Simulation summary

LAK on r2SCAN geometries run on 4H-SiC (P63mc) doped with antimony to 1.3×10²¹ cm⁻³ (2.78% of the carbon sites), periodic array of neutral dopants, site beside 4 Si (hexagonal), at the undoped r2SCAN lattice, site symmetry 3m, no spin-orbit coupling (remark: the same calculation in HSE06 missed its lab check; another form is close in energy, and other methods may prefer it) finished: optical effective mass along c (undoped host with as many electrons in rigid bands) = 0.707 m_e, optical effective mass perpendicular to c (undoped host with as many electrons in rigid bands) = 0.387 m_e
LAK on r2SCAN geometries run on 4H-SiC (P63mc) doped with boron to 1.0×10²¹ cm⁻³ (2.08% of the silicon sites), periodic array of neutral dopants, site beside 4 C (hexagonal), at the undoped r2SCAN lattice, site symmetry 3m, no spin-orbit coupling (remark: the same calculation in HSE06 missed its lab check; another form is close in energy, and other methods may prefer it) finished: optical effective mass along c (undoped host with as many holes in rigid bands) = 0.988 m_e, optical effective mass perpendicular to c (undoped host with as many holes in rigid bands) = 1.11 m_e
LAK on r2SCAN+rVV10 geometries run on V-substituted 2H-MoSe₂ (P63/mmc, 3.12% of Mo replaced, N_V = 5.0×10²⁰ cm⁻³), bulk layered crystal, periodic array of neutral dopants, at the undoped r2SCAN+rVV10 lattice, no spin-orbit coupling (remark: the same calculation in HSE06 missed its lab check) finished: optical effective mass along c (undoped host with as many holes in rigid bands) = 1.34 m_e, optical effective mass perpendicular to c (undoped host with as many holes in rigid bands) = 0.872 m_e
TASK on r2SCAN geometries run on W-substituted SnO₂ (P42/mnm, Sn-site dopant fraction x = 4.17%, N_W = 1.1×10²¹ cm⁻³), periodic array of neutral dopants, at the undoped r2SCAN lattice, no spin-orbit coupling (remark: the same calculation in HSE06 missed its lab check; dopant states pin the Fermi level, so the carrier count is an estimate) finished: optical effective mass along c (undoped host with as many electrons in rigid bands) = 0.309 m_e, optical effective mass perpendicular to c (undoped host with as many electrons in rigid bands) = 0.374 m_e